Calculated properties

| Compound | Symmetry | System | Functional | Remark | Result |
|---|---|---|---|---|---|
| a-SiOCN (11 at.% H, Si₄₀O₄₀N₁₈C₁₀H₁₄ supercell) | - | reaction Si-C + NH3 → Si-NH2 + H-C of one molecule with one Si-C bond, at one 1.89 Å bond picked for a low transition state, with the attacked Si bonded to 2 O, 1 N and 1 C, and the leaving C to 2 H and 2 Si at angles of 101°, 111° and 118° to the bond | PBE0-D3(BJ) on r2SCAN+rVV10 geometries | not checked against measurements; the glass is a bond-switching model | ΔE(free molecule + empty glass → pre-reaction complex) -0.19 eV |
| CH₃NCH* → CH₃N* + CH* on Si-terminated NbSi₂(101̄2) | - | - | harmonic transition-state theory on optB88-vdW//rev-vdW-DF2 | the same calculation in rev-vdW-DF2 missed its lab check on barriers | base-10 logarithm of the forward reaction rate constant in s⁻¹ at 200 °C 7.6; base-10 logarithm of the forward reaction rate constant in s⁻¹ at 300 °C 8.6; base-10 logarithm of the forward reaction rate constant in s⁻¹ at 400 °C 9.3; log₁₀(k_−1/s⁻¹), reverse step, per site with θ = 1 for each reacting adsorbate, T = 300 °C -1.7 |
| 4H-silicon carbide | - | N_C-v_C associate, 4H polytype, charge -1, on the C site with 4 Si at 1.89 Å and the C site with 4 Si at 1.88 to 1.90 Å, atom: Si with 2 C at 2.15 to 2.16 Å, 3 Si at 2.32 to 2.42 Å and 1 N at 2.67 Å, 1.1 Å from the defect | r2SCAN | - | net Bader charge on Si in the ground state 1.44 e; defect-induced change in the Bader charge on silicon -1.29 e |
| titanium disilicide (TiSi₂) | Cmcm | Si randomly substituted for Ti, Ti-site fraction 9%, overall site fraction 3.0/100 | r2SCAN on PBEsol geometries | many defects may have changed form on relaxing | approximate Ti share of the projected DOS at the Fermi level 79 %; approximate Si share of the projected DOS at the Fermi level 21 % |
| RuH₂* + H* -> RuH* + H₂* on Ru (0001) | - | - | harmonic transition-state theory on RPBE//rev-vdW-DF2 | - | log10 of the forward rate constant in s⁻¹ at 200 °C, per site at unit coverages 4.4; log10 of the forward rate constant in s⁻¹ at 300 °C, per site at unit coverages 6.2; log10 of the forward rate constant in s⁻¹ at 400 °C, per site at unit coverages 7.5; log₁₀(k_−1/s⁻¹), reverse step, per site with θ = 1 for each reacting adsorbate, T = 300 °C 10.3 |
| amorphous In-Ga-Zn oxide (In:Ga:Zn = 4:2:3) | - | O atom (bonded to 2 In, 1 Ga and 1 Zn at 1.94 to 2.20 Å), defect-free, quenched sample 4 | r2SCAN | such values missed their lab check; a learned potential made the glass | electric quadrupole coupling constant C_Q of the O-17 nucleus 1.51 MHz; EFG tensor asymmetry 0.53 |
| grain boundary diffusion of Ge along the Σ7 (321)[1̄11] symmetric tilt boundary in fcc Au | - | - | RPBE | the same calculation in r2SCAN missed its lab check; may depend on the cell's width | barrier to germanium migration by an interstitial or interstitialcy mechanism along [1̄11] 0.38 eV; barrier to germanium migration by an interstitial or interstitialcy mechanism along [14̄5] 0.52 eV |
| a-InGaZnO₄ (cooling rate 270 K/ps) | - | In atom (bonded to 6 O at 2.05 to 2.50 Å), undefected host, quenched structure no. 2 | r2SCAN | such values missed their lab check, which had only other elements; a learned potential made the glass | indium-115 quadrupolar coupling C_Q 206 MHz; EFG tensor asymmetry 0.84 |